First-principles data

When Li5Ti2Ni5O12 (C2) is calculated with PBE+U, the magnetic moment is 0.04 μB per atom.